{"compound": "Zn₂Pd₄Ca", "space_group": "Fmmm", "method": "r²SCAN", "real part of the dielectric constant at a wavelength of 633 nm": -6.1, "imaginary dielectric function ε2(633 nm)": 18}
{"compound": "Al₂Mg₂Sr", "space_group": "I4/mmm", "method": "r²SCAN", "real part of the dielectric constant at a wavelength of 633 nm": -9.3, "imaginary dielectric function ε2(633 nm)": 19}
{"compound": "SnMnCu₂", "space_group": "Fm3̄m", "method": "r²SCAN", "real part of the dielectric constant at a wavelength of 633 nm": -0.70, "imaginary dielectric function ε2(633 nm)": 27}
{"compound": "CuTi₃C", "space_group": "Cmcm", "method": "r²SCAN", "real part of the dielectric constant at a wavelength of 633 nm": -1.5, "imaginary dielectric function ε2(633 nm)": 13}
{"compound": "Pt₂Pd₃Rh", "space_group": "P4/mmm", "method": "r²SCAN", "real part of the dielectric constant at a wavelength of 633 nm": -23, "imaginary dielectric function ε2(633 nm)": 23}
{"compound": "Pd₆HfLi", "space_group": "P4/mmm", "method": "r²SCAN", "real part of the dielectric constant at a wavelength of 633 nm": 9.5, "imaginary dielectric function ε2(633 nm)": 20}
{"compound": "Ta₃ScCa₄N₈", "space_group": "R3̄m", "method": "r²SCAN", "real part of the dielectric constant at a wavelength of 633 nm": 3.5, "imaginary dielectric function ε2(633 nm)": 0.65}
{"compound": "BiSn₂Sb", "space_group": "R3̄m", "method": "r²SCAN+rVV10", "real part of the dielectric constant at a wavelength of 633 nm": -39, "imaginary dielectric function ε2(633 nm)": 17}
{"compound": "AuTi₂N MAX phase", "method": "r²SCAN", "real part of the dielectric constant at a wavelength of 633 nm": 1.8, "imaginary dielectric function ε2(633 nm)": 17}
{"compound": "Cu₄BaSi₂", "space_group": "I4/mcm", "method": "r²SCAN", "real part of the dielectric constant at a wavelength of 633 nm": 4.3, "imaginary dielectric function ε2(633 nm)": 9.2}
{"compound": "Ru₆Th₂C₅", "space_group": "P4/mbm", "method": "r²SCAN", "real part of the dielectric constant at a wavelength of 633 nm": 3.5, "imaginary dielectric function ε2(633 nm)": 21}
{"compound": "CaPd5Au6", "space_group": "Cmmm", "method": "r²SCAN", "real part of the dielectric constant at a wavelength of 633 nm": -3.8, "imaginary dielectric function ε2(633 nm)": 15}
{"compound": "AgGa6Al2", "space_group": "P-6m2", "method": "r²SCAN", "real part of the dielectric constant at a wavelength of 633 nm": -58, "imaginary dielectric function ε2(633 nm)": 17}
{"compound": "Zn₂Y₃Ge₄", "space_group": "C2/m", "method": "r²SCAN", "real part of the dielectric constant at a wavelength of 633 nm": 4.9, "imaginary dielectric function ε2(633 nm)": 21}
{"compound": "Nb₂AgSe₄", "space_group": "P3m1", "method": "r²SCAN+rVV10", "real part of the dielectric constant at a wavelength of 633 nm": 13, "imaginary dielectric function ε2(633 nm)": 3.6}
{"compound": "PtPdHf", "space_group": "I4mm", "method": "r²SCAN", "real part of the dielectric constant at a wavelength of 633 nm": 4.1, "imaginary dielectric function ε2(633 nm)": 10}
{"compound": "Pd₂Ca₂Sr", "space_group": "C2/c", "method": "r²SCAN", "real part of the dielectric constant at a wavelength of 633 nm": -6.1, "imaginary dielectric function ε2(633 nm)": 8.2}
{"compound": "ScHfPdCu", "space_group": "F-43m", "method": "r²SCAN", "real part of the dielectric constant at a wavelength of 633 nm": -4.9, "imaginary dielectric function ε2(633 nm)": 7.6}
{"compound": "Ru₂CaSrSi₂", "space_group": "P4mm", "method": "r²SCAN", "real part of the dielectric constant at a wavelength of 633 nm": 4.1, "imaginary dielectric function ε2(633 nm)": 11}
{"compound": "RhZr₂", "space_group": "Pnma", "method": "r²SCAN", "real part of the dielectric constant at a wavelength of 633 nm": 2.8, "imaginary dielectric function ε2(633 nm)": 20}
{"compound": "InZn₂Ca", "space_group": "Fm3̄m", "method": "r²SCAN", "real part of the dielectric constant at a wavelength of 633 nm": -24, "imaginary dielectric function ε2(633 nm)": 19}
{"compound": "TiV4W3", "space_group": "P4/mmm", "method": "r²SCAN", "real part of the dielectric constant at a wavelength of 633 nm": 1.1, "imaginary dielectric function ε2(633 nm)": 23}
{"compound": "WRh9Ga2", "space_group": "P4/mmm", "method": "r²SCAN", "real part of the dielectric constant at a wavelength of 633 nm": -1.4, "imaginary dielectric function ε2(633 nm)": 36}
{"compound": "NiYP₂", "space_group": "I4̄m2", "method": "r²SCAN", "real part of the dielectric constant at a wavelength of 633 nm": 6.5, "imaginary dielectric function ε2(633 nm)": 16}